DFT results

Task: estimate the r²SCAN+rVV10 result for Nb3VS8 (space group R-3m).
Answer: shear modulus μ 23.6 GPa, elastic modulus (E) 59.5 GPa, negative ratio of transverse to axial strain 0.26, mass density 4.10 g cm⁻³, modulus of hydrostatic compression 35.6 GPa and universal elastic anisotropy index 8.5

Task: estimate the DFT-r2SCAN result for Tl2Mn2SnS6 (space group C2/m).
Answer: ρλ along the worst axis 80.7 ×10⁻¹⁶ Ω m² and current spin polarisation P 100 %

Q: What does r²SCAN+rVV10 give for Ca3PbBr8 (space group P6_3mc)?
A: The volume is 34.2 Å³ per atom.

Measurements on VFe (Pm-3m) find a saturation moment per atom of 0.49 μB (CuZn type, 0 K, ordered state).
Q: What does DFT-r2SCAN give for VFe (space group Pm-3m)?
A: The net spin moment is 0.40 Bohr magnetons per atom.

Q: What does r²SCAN+rVV10 give for Y6CSe2 (space group P2_1/c)?
A: The volume is 24.8 Å³ per atom.

Task: estimate the DFT-r2SCAN result for HfCoIrGa (space group F-43m).
Answer: Ga 4s PDOS per atom integrated over occupied states 1.1, normalized first moment of the occupied Ga 4s projected density of states about EF -7.72 eV, Ga 4p PDOS per atom integrated over occupied states 2.5 and normalized first moment of the occupied Ga 4p projected density of states about EF -3.89 eV

Task: estimate the r²SCAN shifted to the HSE06 gap result for CaPd3O6 (space group Cmmm).
Answer: long-wavelength refractive index 3.22, high-frequency relative permittivity 10.4, n(589 nm) 3.91, long-wavelength Δn 0.243, double refraction for 589 nm light 0.116 and direct absorption edge (α = 1 μm⁻¹) 1.51 eV

Q: What does DFT-r2SCAN give for AgRuTeO6 (space group P-31c)?
A: The shear modulus μ is 31.6 GPa, the elastic modulus (E) is 84.3 GPa, the negative ratio of transverse to axial strain is 0.33, the mass density is 6.15 g cm⁻³, the modulus of hydrostatic compression is 63.4 GPa and the universal elastic anisotropy index is 3.6.

Task: estimate the r²SCAN+U result for Ba2LaCu3O6 (space group P4/mmm).
Answer: magnitude of e²qQ/h at the La site 56.4 MHz and highest zero-field quadrupole resonance frequency of the La nuclei 12.1 MHz

Task: estimate the r²SCAN+rVV10 result for Ba3InCmS6 (space group R-3c).
Answer: magnitude of the Cm spin magnetic moment with spin-orbit coupling 6.53 μ_B

Task: estimate the DFT-r2SCAN result for Na7O2I3 (space group I4/mmm).
Answer: K/G 1.58, P-wave velocity VP 3.76 km s⁻¹, transverse sound velocity 2.20 km s⁻¹, mean sound velocity vm 2.44 km s⁻¹, Debye temperature 257 K and amorphous limit of the lattice thermal conductivity 0.57 W/(m·K)

Task: estimate the DFT-r2SCAN result for Sr2Zn3In (space group Fmmm).
Answer: ρλ along the worst axis 22.4 ×10⁻¹⁶ Ω m²

Task: estimate the DFT-r2SCAN result for NdGeBO5 (space group P2_1/c) (remark: 4f levels left out).
Answer: formation energy relative to the convex hull 2 meV/atom and mass density 5.37 g cm⁻³

Q: What does DFT-r2SCAN give for Pd5Au6In (space group Cmmm)?
A: The plasma energy is 5.63 eV, the vF,rms is 7.35 ×10⁵ m/s, the ρλ is 12.4 ×10⁻¹⁶ Ω m², the lowest free-carrier plasma energy is 5.62 eV, the highest plasma frequency ωp in any direction is 5.65 eV and the ρλ product along the best axis is 12.0 ×10⁻¹⁶ Ω m².

Task: estimate the DFT-r2SCAN result for Ti3Mn2Ge3 (space group P6_3/mcm).
Answer: magnitude of e²qQ/h at the Mn site 24.1 MHz, highest zero-field quadrupole resonance frequency of the Mn nuclei 7.22 MHz, principal EFG component Vzz at the Ge site 9.20 ×10²¹ V/m², EFG asymmetry parameter η at the Ge site 0.48, magnitude of e²qQ/h at the Ge site 43.6 MHz and highest zero-field quadrupole resonance frequency of the Ge nuclei 7.13 MHz

Task: estimate the r²SCAN+rVV10 result for C14H18CdO12S2 (space group P-1).
Answer: shear modulus μ 9.5 GPa, elastic modulus (E) 25.3 GPa, negative ratio of transverse to axial strain 0.34, mass density 2.11 g cm⁻³, modulus of hydrostatic compression 19.5 GPa and universal elastic anisotropy index 5.4